Simulation summary

With HSE, we obtain for Au on Si's site next to B on Si's site in diamond cubic Si (Fd-3m) (net spin 1 μB at charge +1 and 2 μB at charge 0) (remark: the spin is unsure; such energies were too low in their lab check) a vertical emission energy for radiative electron capture at charge state +1 of 0.79 eV, a Franck-Condon photoionization energy for electron release from charge 0 of 0.97 eV, a vertical PL energy, valence band hole captured by the defect at q = 0 of 0.17 eV and a vertical optical transition energy for hole ionization at q = +1 of 0.35 eV.
With r2SCAN+rVV10, we obtain for one Ne atom in a-GeS2 (at one cell's bottleneck, centred 2.5 Å from the nearest atom of the undisturbed glass, closest contact Ne to S 2.80 Å) (remark: not checked against measurements; a learned potential made the glass; the top is approximate, as no saddle converged) a permeation barrier (highest point on the lowest-barrier path through the glass, relative to the free gas) of 0.31 eV, a migration energy Em (deepest site to the peak of the lowest-barrier path across the glass) of 0.44 eV and a zero-point energy correction to the permeation barrier of 0.02 eV.
Calculations on O-deficient site (V_O) with added S close to the a-SiO2/a-InGaZnO4 interface (0.8 Å into the amorphous InGaZnO4 from interface 1) with TASK (remark: one site in one model; the passivant doesn't stay bonded at the defect; includes a wider rearrangement of the stack; an unsure charge correction; its depth differs with its charge; the same calculation in HSE06 missed its lab check) yield a thermodynamic transition level ε(+6/0) relative to the valence band maximum of amorphous InGaZnO4 of 1.24 eV.
With DD-PBE0 on HSE06 geometries, we obtain for the complex formed by germanium on a lattice site and oxygen on a lattice site (Ge(C)–O(C)) in diamond (C) (charge -1, spin 1/2, about C1 symmetry, nucleus: Ge with 1 O at 1.71 Å and 4 C at 1.81 to 2.24 Å, part of the defect, 2.57 Å from the atom with the most spin) a germanium-73 quadrupole coupling constant (QCC) of -38.5 MHz and a net unpaired spin inside the atomic Voronoi polyhedron of 0.004 electrons.
With DD-r2SCAN, we obtain for a scandium substitutional on cerium (Sc(Ce)) in cubic CeO2 (net spin 3 μB at charge +2 and 2 μB at charge +1) (remark: the same atoms are lower as another defect; the host itself traps this carrier about as well) a (+2/+1) level relative to the valence band maximum of 0.72 eV and a (+2/+1) level's depth below the conduction band minimum of 2.88 eV.
Calculations on interstitial H at the interfaces of Si3N4 on both polar surfaces of GaN (5.0 Å into the amorphous Si3N4 from interface 1, the Ga face, (0001), of GaN against Si3N4, bonded to 1 N at charge +1, bonded to 1 Si at charge -1) with TASK (remark: one site in one model; one charge is only metastable; its depth differs with its charge; the same calculation in HSE06 missed its lab check) yield an energy of the +1/0 transition level relative to the valence-band edge of GaN of 4.21 eV.
Calculations on an N atom (in C4H13N2Si; bonded to 2 C and Si; accepting an H bond from O) of the adsorbed product of the step O-H* + SiH(NMe2)3 → O-SiH(NMe2)2* + HNMe2 on hydroxylated anatase TiO2 (001) facet with 4.7 singly coordinated OH groups per nm² (coverage 0.78 per nm²) with r2SCAN+rVV10 (remark: the real surface's full reconstruction is left out; the product may have lower forms) yield a bond length d(N-C) of 1.47 Å, a bond length d(N-Si) of 1.76 Å, an accepted H-bond length (H···acceptor, O donor) of 1.62 Å and a height above the topmost non-hydrogen atom of the adsorbate-free surface of 2.0 Å.
With PBE0-D3(BJ)//ωB97X-D3(BJ), we obtain for gaseous Sc(NH2)(OEt)2 (name: amidodiethoxoscandium) (remark: not checked against measurements) a vertical ionization potential of 8.63 eV, a first adiabatic ionization energy of 8.08 eV, an AEA of 0.28 eV and a VDE of the anion of 0.47 eV.
With r²SCAN, we obtain for antipolar Pbca-Hf0.5Zr0.5O2 with 3.12% of the host cations replaced by magnesium and 1.56% of the oxygen sites left vacant to compensate (clamped to the polar phase's (001) plane at +1% biaxial strain, in its own lowest orientation, one quasi-random Zr16Hf15MgO63 cell) (remark: not checked against measurements) an energy relative to the polar orthorhombic Pca2_1 film of -12.8 meV per formula unit.
Calculations on P on N's site next to a vacancy of N in wurtzite GaN (P63mc) (charge 0, Cs symmetry, local vibrational mode: the 2nd highest of 3, mainly a stretch of Ga-P, in a phonon gap) with r²SCAN (remark: its lab check passed, but had no case like this) yield an ω_harm of 450 1/cm.
Calculations on the band of the Si-N stretch of NH bonded to Hf and Si (mixed with the bend of NH bonded to Hf and Si; one mode per cell) at the reacting site after the step N-H* + HfCl4 → N-HfCl3* + HCl on a-Si3N4 surface (4.3 NH2 nm⁻², 4.3 NH nm⁻²) (1.2 nm² cell) with GGA-PBEsol (remark: not checked against measurements; one small patch, and a learned potential made the glass; the product may have lower forms; rough, from few k-points) yield an integrated IR absorption intensity per cell, summed over both in-plane polarisations of 160 km/mol.
With LAK on r2SCAN geometries, we obtain for a Ga atom (with a share of the trapped electrons; neighbours O at 1.90, 1.99, 2.02 and 2.04 Å; nearest metal In at 2.85 Å; 1.82 Å from the defect) at an O vacancy (charge 0; the missing O was bonded to 1 In and 2 Ga; nearest metals In at 1.4 Å, Ga at 1.8 Å, Ga at 2.3 Å, In at 3.5 Å and In at 3.5 Å) in amorphous In-Ga-Zn oxide (In:Ga:Zn = 3:1:1) (remark: such values missed their lab check; a learned potential made the glass; it may ionize in a larger cell) a ⁷¹Ga C_Q of 15.5 MHz and a quadrupolar asymmetry parameter ηQ of 0.79.
With HSE06 on r2SCAN geometries, we obtain for an O atom (bonded to 2 Ga and 1 Zn; 2.61 Å from the defect) at interstitial H (charge -1; as H on metal; nearest metals Ga at 1.5 Å, Ga at 2.4 Å, Ga at 2.6 Å, Ga at 3.0 Å and Ga at 3.1 Å) in Ga-Zn-O in the amorphous phase (Ga:Zn at. ratio 5:1) (remark: such values missed their lab check; a learned potential made the glass; usually not the lowest form at this charge) a ¹⁷O quadrupole coupling constant (C_Q) of 5.21 MHz.
With HSE, we obtain for the complex formed by phosphorus on a lattice site and a single vacancy (P(Ge)–V(Ge)) in diamond-cubic Ge (Fd-3m, cubic) (in its lowest form at each charge) a P_min (q = -2, EF at VBM), lowest principal value of the elastic dipole tensor Pij (P > 0 for expansion) of -16.6 eV, a second-largest principal value of the elastic dipole tensor Pij at q = -2 with the Fermi level at the valence band edge (positive sign for expansion) of -8.0 eV and a largest principal elastic dipole component, q = -2, Fermi level referenced to and set at the VBM (positive sign for lattice dilation) of -3.4 eV.
With HSE06 on r2SCAN geometries, we obtain for the F-43m phase of BAs with Be-for-B substitution at 3.12% of the B positions (doping level 1.1×10²¹ cm⁻³) (periodic array of neutral dopants, at the undoped r2SCAN lattice, no spin-orbit coupling) (remark: not checked against measurements) a doped-to-undoped band velocity ratio at the Fermi surface, corrected for supercell band folding of 1, an unfolded-band spectral weight at kF of 93 %, a Be contribution to the band at the Fermi level of 2.9 % and a site-projected band weight at the Fermi surface (replaced atom, before doping) of 1.4 %.
Calculations on N_O with added H near the a-HfO2/a-In2O3 interface (5.5 Å into the amorphous In2O3 from interface 1) with HISS (remark: one site in one model; includes a wider rearrangement of the stack; an unsure charge correction; the passivant doesn't stay bonded at the defect; a nearby site is lower; a lower state of another sort isn't counted; not checked against measurements) yield an energy required to remove the H atom to a free neutral atom at fixed defect charge +5 of 2.25 eV.
With RPBE on rescaled r2SCAN geometries, we obtain for Cl bound to the N vacancy in NbN (P-6m2, hexagonal) (Cl next to 6 Nb and 8 N, including the vacancy's formation, Cl taken from HCl with release of H2, removed N referred to the pure element) (remark: not checked against measurements) a solution energy E_sol excluding zero-point energy of 5.17 eV and a ZPE-corrected solution energy (ZPE from r2SCAN) of 5.20 eV.
Calculations on gaseous InMe2(iPr-amd)⁻ (doublet, rearranged, anion of: (N,N'-diisopropylacetamidinato)dimethylindium) with ωB97X-D3(BJ) (remark: the ion is at best metastable) yield a minimum interatomic separation between In and C of 2.216 Å and a minimum interatomic separation between In and N of 2.229 Å.
Calculations on MoO2Br2* dissociation into MoOBr2* and O* on the Si-terminated (112) surface of tetragonal MoSi2 with 5.6 preadsorbed I atoms per nm² (1.24 nm² cell) with harmonic transition-state theory on r2SCAN+rVV10//rev-vdW-DF2 (remark: the same calculation in rev-vdW-DF2 missed its lab check on clean surfaces' barriers; the barrier may be too high, as the path starts above the reactants' lowest state; the surface itself rearranges; the layer rearranges into a higher form than its reference, and a lower one may exist; the search may have missed a lower arrangement of the layer; may be too fast, as any rise to the separated fragments isn't counted) yield a log10 of the reactive sticking probability at 300 °C, assuming no blocking by the layer of 0.0.
With HSE, we obtain for an argon interstitial (Ar(i)) in rhombohedral Bi2Se3 (R-3m, rhombohedral) (remark: the carriers may be the host's own; a charge may not be stable; a lower state may be missing; a further charge may be stable; this method missed its lab check) a lowest value of q among the stable charge states of 0.00 e.
With HSE, we obtain for the complex formed by a fluorine substitutional on oxygen and a zirconium substitutional on lanthanum (F(O)–Zr(La)) in hexagonal La2O3 (charge +1, spin 1/2, on the O site with 6 La at a mean 2.73 Å, about C1 symmetry, nucleus: La with 6 O at 2.32 to 2.66 Å and 1 F at 2.76 Å, 4.08 Å from the atom with the most spin) (remark: hardly checked against measurements for such a metal; the isotropic part lacks core polarization) a principal ¹³⁹La hyperfine coupling of smallest magnitude of 11.6 MHz, an intermediate-magnitude principal value of the ¹³⁹La hyperfine tensor of 11.8 MHz and a largest-magnitude principal value of the ¹³⁹La hyperfine tensor of 14.2 MHz.
With GGA-PBEsol, we obtain for CaTiO3 (perovskite, 8 f.u. cell, 1 Zn in place of Ti, 2 La in place of Ca) (lowest arrangement found, stress-free, space group P1, pseudocubic axes a ≤ b ≤ c, single domain at 0 K and fixed strain) (remark: the same calculation in r2SCAN+rVV10 missed its lab check; the perovskite cell's tilts and polarity may come from its cation order; the cell is polar, so this may be a frozen ferroelectric's response; r2SCAN+rVV10 overestimates undoped CaTiO3's permittivity) an average static permittivity ⟨εs⟩ of 123, a static dielectric constant along a of 208, a b-axis static k value of 88.2 and a total (ionic + electronic) dielectric constant in the c direction of 72.8.
Calculations on rocksalt MgO with 1 Li_Mg and 1 F_O per 16 f.u. (lowest arrangement found, stress-free, space group I4mm, pseudocubic axes a ≤ b ≤ c) with PBEsol on r2SCAN+rVV10 geometries (remark: this method missed its lab check) yield a high-frequency dielectric constant along a of 3.09, an ion-clamped dielectric constant along b of 3.09 and a clamped-ion dielectric constant in the c direction of 3.09.
With r2SCAN+rVV10, we obtain for one B atom on a free-standing trigonal-prismatic (1H) WS2 monolayer with one missing S in each face at the closest possible spacing (where it lands) a frozen-sheet ν̃_harm of the highest guest mode of 723 1/cm, a 2nd highest harmonic vibrational frequency of the guest (sheet fixed) of 540 1/cm and a harmonic vib. freq. of the guest (3rd highest, fixed host) of 497 1/cm.
With HSE06 on r2SCAN geometries, we obtain for an O atom (bonded to 1 In and 2 Ga at 1.86 to 2.17 Å) in amorphous In-Ga oxide (In:Ga = 1:1) (defect-free, quenched sample 8) (remark: such values missed their lab check; a learned potential made the glass) a ¹⁷O quadrupole coupling constant (C_Q) of 5.17 MHz.
With rev-vdW-DF2, we obtain for the reaction Ni(tmeda)* → Ni* + tmeda* on Si-terminated NiSi2(111) precovered with 15.6 Ni per nm² (1.15 nm² cell, tmeda: tetramethylethylenediamine) (remark: this method puts whole depositions too far uphill) an energy of reaction with all species adsorbed separately of -0.06 eV.
With collision-limit rate theory on r2SCAN-D4//ωB97X-D3(BJ), we obtain for the gas-phase reaction Mo(CH3O)2Cl2 + CH3OH → Mo(CH3O)3Cl + HCl (remark: the same calculation in ωB97M-V missed its lab check on rates; no saddle was found, and the real rate may be far lower) a log10 of an upper bound on the high-pressure-limit rate coefficient in cm³ molecule⁻¹ s⁻¹ at 100 °C of -13.9, a log10 of an upper bound on the high-pressure-limit rate coefficient in cm³ molecule⁻¹ s⁻¹ at 200 °C of -13.3, a log10 of an upper bound on the high-pressure-limit rate coefficient in cm³ molecule⁻¹ s⁻¹ at 300 °C of -12.8 and a log10 of an upper bound on the high-pressure-limit rate coefficient in cm³ molecule⁻¹ s⁻¹ at 400 °C of -12.5.
With rev-vdW-DF2//r2SCAN+rVV10, we obtain for the reaction Ca* + HfCl4(g) → [1 Hf in Ca's place, with 2 Cl adsorbed]* + CaCl2(g) at a top Ca atom (originally bonded to 5 O) on clean CaO(100) slab (1.37 nm² cell) (remark: not checked against measurements) a calculated reaction energy of the conversion reaction of -2.00 eV.
Calculations on the complex formed by a fluorine substitutional on oxygen and a strontium substitutional on lanthanum (F(O)–Sr(La)) in rhombohedral perovskite AlLaO3 (in its lowest form at each charge) with DD-r2SCAN (remark: rough, as the host's stress is far from linear; depends on the cell's size; not checked against measurements) yield a defect relaxation volume in charge state +1 at EF = E_VBM of 1.3 Å3 and a relaxation volume in charge state +1 with the Fermi level at the conduction band minimum of -0.1 Å3.
With B2GP-PLYP-D3(BJ)//ωB97X-D3(BJ), we obtain for gaseous BMe2(Me-amd) (name: (N,N'-dimethylacetamidinato)dimethylborane) (remark: not checked against measurements; the ion is at best metastable) a VDE of the anion of 0.41 eV.
With binary-encounter-Bethe (BEB) theory on G0W0 levels//ωB97X-D3(BJ), we obtain for gaseous SiHMe(OEt)2 (name: diethoxy(methyl)silane (DEMS)) (remark: not checked against measurements) an electron impact energy at maximum σ_ion of 77 eV.
With PBE0-D3(BJ) on r2SCAN+rVV10 geometries, we obtain for the reaction Si-C + CH3OH → Si-OCH3 + H-C of one molecule with one Si-C bond in amorphous Si42C10O64 cell representing H-free SiOC with 9 at.% C (at one 2.05 Å bond picked for a low transition state, with the attacked Si bonded to 2 O and 2 C, and the leaving C to 4 Si at angles of 100°, 101° and 113° to the bond) (remark: barely checked against measurements; the glass is a bond-switching model; probably about 0.2 eV too low, to judge by coupled cluster on molecules) a saddle-point energy (isolated molecule + pristine glass taken as zero) of 0.30 eV and an activation energy Ea from the lowest-energy pre-reaction state at the bond of 0.81 eV.